First-principles data

4H-SiC in P63mc, P on Si's site next to interstitial N, 4H polytype, charge +1, C1 symmetry, local vibrational mode: the 2nd highest of 4, mainly a stretch of C-P / HSE06 at r2SCAN's lattice / harmonic vibrational frequency 1036 1/cm
monoclinic gallia, complex of carbon replacing oxygen and silicon replacing gallium, charge 0, at a 3-fold site of O and a 4-fold site of Ga, C1 symmetry, local vibrational mode: the 2nd highest of 4 / RPBE at r2SCAN's lattice (remark: its lab check passed, but had no case like this; may lie within the host's longitudinal optical band) / harmonic vibrational frequency 834 1/cm
alpha-cristobalite SiO$_{2}$ (101) surface carrying 4.9 × 10¹⁴ single silanols/cm², band of the antisymmetric N-C stretch of CH3 bonded to N (2 modes per cell) at the reacting site after the step Hf-O-H* + Hf(NMe2)4 → Hf-O-Hf(NMe2)3* + HNMe2 (earlier: HfCl4 binds at O-H and loses Cl as HCl, then H2O replaces the grafted group's Cl with OH, releasing HCl (three times)), simulation cell of 1.6 nm² / r2SCAN+rVV10 (remark: such values missed their lab check in r2SCAN+rVV10; the product may have lower forms) / harmonic freq. (intensity-weighted avg.) 1177 1/cm
hydroxyl-terminated α-Al$_{2}$O$_{3}$(0001) (15.3 μ-OH/nm²), band of the symmetric C-H stretch of CH3 bonded to O (2 modes per cell) at the reacting site after the step O-H* + SiPh(OMe)3 → O-SiPh(OMe)2* + MeOH, simulation cell of 1.4 nm² / DFT-PBEsol (remark: such values missed their lab check in r2SCAN+rVV10; the product may have lower forms) / harmonic freq. (intensity-weighted avg.) 2924 1/cm
wurtzite ZnO in P63mc, Na on Zn's site next to interstitial Li, charge 0, Cs symmetry, local vibrational mode: the 2nd highest of 2 / HSE06 at r2SCAN's lattice (remark: its lab check passed, but had no case like this; the structure may be metastable in r2SCAN; may lie within the host's longitudinal optical band) / harmonic vibrational frequency 611 1/cm
bare Ru(0001), band of the C-C stretch of CH bonded to two C and Ru (mixed with the skeletal bend at Ru bonded to two C and 9 Ru; bend of CH bonded to two C and Ru; the 3rd highest in wavenumber of 4 such; one mode per cell) at the reacting site after the step C5H5* → C5H4* + H* (earlier: Cp is adsorbed alone), 1.0 nm² cell / rev-vdW-DF2 (remark: such values missed their lab check in r2SCAN+rVV10; the product may have lower forms) / harmonic frequency 986 1/cm
hydroxylated monoclinic HfO$_{2}$($\bar{1}$11) with terminal and bridging OH densities of 2.3 and 2.3 nm⁻² respectively, band of the symmetric Hf-O stretch of OH bonded to two Hf (mixed with the bend of OH bonded to two Hf; Hf-O stretch of OH bonded to two Hf; 2 modes per cell) at the reacting site before the step O-H* + O-HfCl3* → (O)2HfCl2* + HCl (earlier: HfCl4 binds at O-H and loses Cl as HCl), simulation cell of 1.3 nm² / DFT-PBEsol (remark: such values missed their lab check in r2SCAN+rVV10; less sure, as it couples to atoms that were held) / harmonic freq. (intensity-weighted avg.) 481 1/cm
wurtzite gallium mononitride, complex of germanium replacing gallium and magnesium replacing gallium, charge 0, C1 symmetry, local vibrational mode: the 2nd highest of 4, in a phonon gap / DFT-r2SCAN (remark: its lab check passed, but had no case like this) / harmonic vibrational frequency 378 1/cm / harmonic mode frequency ω (defect Mg as ²⁶Mg instead of ²⁴Mg) 372 1/cm
clean Cu(111), band of the antisymmetric Ru-O stretch of O bonded to three Cu and Ru (mixed with the symmetric Cu-O stretch of O bonded to three Cu; antisymmetric Cu-O stretch of O bonded to three Cu and Ru; one mode per cell) at the reacting site after the step RuO4 → RuO3* + O*, simulation cell of 0.9 nm² / r2SCAN+rVV10 (remark: such values missed their lab check in r2SCAN+rVV10; the product may have lower forms) / harmonic frequency 536 1/cm
2H-molybdenum(IV) sulfide, complex of fluorine replacing sulfur and the hydrogen interstitial, 2H polytype, at the measured lattice, charge -1, Cs symmetry, local vibrational mode: the highest of 4 / DFT-PBEsol / harmonic vibrational frequency 1179 1/cm
otherwise H-covered Si(110), band of the Si-H stretch of SiH bonded to three Si (one mode per cell) at the reacting site after the step Si2H6(g) → SiH3* + SiH3* (at two bonded surface atoms (bare Si and bare Ge)), 1.3 nm² cell / DFT-PBEsol (remark: the product may have lower forms) / harmonic frequency 2097 1/cm
otherwise H-terminated Ge(110), band of the Ge-H stretch of GeH bonded to three Ge (3 modes per cell) at the reacting site after the step BH3(g) → BH2* + H* (at two bonded surface atoms (bare Ge and bare Ge)), simulation cell of 1.4 nm² / r2SCAN+rVV10 (remark: the product may have lower forms) / harmonic freq. (intensity-weighted avg.) 2061 1/cm / Morse estimate of the anharmonic vibrational wave number 1980 1/cm / vibrational wavenumber in the harmonic approximation with hydrogen exchanged for deuterium 1467 1/cm